formula	space group	case	theory	remark	result
Ga2TaSbO8	Cmmm	-	hybrid DFT (HSE06)	-	distance from Ga to its farthest first-shell neighbor 2.031 Å
Ga3B3As4Bi2	P3m1	-	DFT (r2SCAN)	doubtful: the result may have an error that comes from the set-up or the analysis	distance from Ga to its farthest first-shell neighbor 2.454 Å
In2GaAlN4	Amm2	-1% uniaxial strain along [100]	hybrid DFT (HSE06)	-	distance from Ga to its farthest first-shell neighbor 1.977 Å; mean transverse strain ε_trans 0.270 %
indium gallium phosphide In2Ga3P5	Imm2	(100) plane strained biaxially by -1.6%	hybrid DFT (HSE06)	-	distance from Ga to its farthest first-shell neighbor 2.401 Å; perpendicular strain ε⊥ along the (100) normal 1.006 %
InGa5Al2P2As6	Fmm2	(001) plane strained biaxially by -1.5%	DFT (r2SCAN)	-	distance from Ga to its farthest first-shell neighbor 2.443 Å; perpendicular strain ε⊥ along the (001) normal 1.373 %
intermetallic Y4Pt3Ga	Pmm2	(001) plane strained biaxially by +1%	DFT (r2SCAN)	-	distance from Ga to its farthest first-shell neighbor 3.086 Å; perpendicular strain ε⊥ along the (001) normal -1.063 %
scandium gallium niobium oxide ScGaNb2O8	P-1	(010) plane strained biaxially by +1.5%	DFT (r2SCAN)	-	distance from Ga to its farthest first-shell neighbor 2.119 Å; perpendicular strain ε⊥ along the (010) normal -1.458 %
aluminum gallium nitride Al5Ga3N8	C222	ε_[100] = -0.75%, uniaxial	hybrid DFT (HSE06)	-	distance from Ga to its farthest first-shell neighbor 2.113 Å; mean transverse strain ε_trans 0.159 %
intermetallic Au2GaPb2	Cmc21	ε_[100] = -0.75%, uniaxial	DFT (r2SCAN)	-	distance from Ga to its farthest first-shell neighbor 3.377 Å; mean transverse strain ε_trans 0.373 %
In3Ga2As3Sb2	Imm2	ε_[010] = +3%, uniaxial	DFT (r2SCAN)	-	distance from Ga to its farthest first-shell neighbor 2.675 Å; mean transverse strain ε_trans -0.777 %
Ga6AlN2As5	Cm	ε_[010] = -1.2%, uniaxial	hybrid DFT (HSE06)	-	distance from Ga to its farthest first-shell neighbor 2.444 Å; mean transverse strain ε_trans 0.291 %
In3GaTeS3	Pm	(001) plane strained biaxially by -1%	DFT (r2SCAN)	-	distance from Ga to its farthest first-shell neighbor 2.702 Å; perpendicular strain ε⊥ along the (001) normal 0.370 %
silver cadmium gallium selenide AgCd2GaSe4	Cm	(010) plane strained biaxially by +2%	DFT (r2SCAN)	-	distance from Ga to its farthest first-shell neighbor 2.540 Å; perpendicular strain ε⊥ along the (010) normal -1.982 %
Cu2Ga4S6IBr	P1	at 4.5 GPa	hybrid DFT (HSE06)	-	distance from Ga to its farthest first-shell neighbor 2.498 Å; ΔV/V0 -7.842 %
calcium gallium oxide Ca2Ga2O5	Ima2	ε_[010] = +2.4%, uniaxial	DFT (r2SCAN)	-	distance from Ga to its farthest first-shell neighbor 2.085 Å; mean transverse strain ε_trans -0.733 %
intermetallic Ni3HgAlGa	Pmmm	-	DFT (r2SCAN)	-	distance from Ga to its farthest first-shell neighbor 2.508 Å
K4Li2AlGaP4	I222	at 4 GPa	hybrid DFT (HSE06)	-	distance from Ga to its farthest first-shell neighbor 2.403 Å; ΔV/V0 -9.645 %
Ga4AlAsP4	Imm2	-	hybrid DFT (HSE06)	-	distance from Ga to its farthest first-shell neighbor 2.428 Å
In5AlGa2PAs7	Pm	(100) plane strained biaxially by -1.5%	hybrid DFT (HSE06)	-	distance from Ga to its farthest first-shell neighbor 2.487 Å; perpendicular strain ε⊥ along the (100) normal 0.987 %
intermetallic CeGa	Cmcm	(001) plane strained biaxially by -1%	DFT (PBEsol)	-	distance from Ga to its farthest first-shell neighbor 2.572 Å; perpendicular strain ε⊥ along the (001) normal 0.729 %
Ga4Al3N3As4	Imm2	(010) plane strained biaxially by +3%	DFT (r2SCAN)	-	distance from Ga to its farthest first-shell neighbor 2.414 Å; perpendicular strain ε⊥ along the (010) normal -1.691 %
Ni3AgCuGa3	Pmm2	+1.5% biaxial strain in the (100) plane	DFT (r2SCAN)	-	distance from Ga to its farthest first-shell neighbor 2.888 Å; perpendicular strain ε⊥ along the (100) normal -1.480 %
intermetallic W4CuAgGa2	Pm	(001) plane strained biaxially by +1.5%	DFT (r2SCAN)	-	distance from Ga to its farthest first-shell neighbor 3.228 Å; perpendicular strain ε⊥ along the (001) normal -1.612 %
GaBr2I	C2/m	at 6 GPa	r2SCAN+D3(BJ)	-	distance from Ga to its farthest first-shell neighbor 2.439 Å; ΔV/V0 -24.32 %
Ga2AlN2P	Imm2	(010) plane strained biaxially by +1%	DFT (r2SCAN)	-	distance from Ga to its farthest first-shell neighbor 2.043 Å; perpendicular strain ε⊥ along the (010) normal -0.517 %
nickel gallium sulfide NiGa2S4	C2/m	(001) plane strained biaxially by -3%	rev-vdW-DF2	-	distance from Ga to its farthest first-shell neighbor 2.313 Å; perpendicular strain ε⊥ along the (001) normal 1.748 %
scandium aluminum gallium oxide Sc6AlGaO2	Fmmm	ε_[010] = -1.5%, uniaxial	DFT (r2SCAN)	-	distance from Ga to its farthest first-shell neighbor 3.299 Å; mean transverse strain ε_trans 0.416 %
LiAgCu4Ga2S8	Amm2	(010) plane strained biaxially by -1%	DFT (r2SCAN)	-	distance from Ga to its farthest first-shell neighbor 2.297 Å; perpendicular strain ε⊥ along the (010) normal 1.043 %
gallium oxide Ga2O3	Pnma	ε_[100] = +0.75%, uniaxial	r2SCAN+D3(BJ)	-	distance from Ga to its farthest first-shell neighbor 1.978 Å; mean transverse strain ε_trans -0.247 %
intermetallic CaIrGaSn	Cmc21	-	DFT (r2SCAN)	-	distance from Ga to its farthest first-shell neighbor 3.267 Å
yttrium scandium gallium selenide Y3ScGa2Se6	Cm	(100) plane strained biaxially by +1.6%	DFT (r2SCAN)	-	distance from Ga to its farthest first-shell neighbor 3.456 Å; perpendicular strain ε⊥ along the (100) normal -0.982 %
Cr4Fe2AlGa	Pmmn	-1% biaxial strain in the (010) plane	DFT (r2SCAN)	-	distance from Ga to its farthest first-shell neighbor 2.828 Å; perpendicular strain ε⊥ along the (010) normal 0.663 %